Formula & Space group & Functional & Θ_CW [K] \\
\hline
Zn4MnS5 & Cm & r2SCAN meta-GGA & -475 \\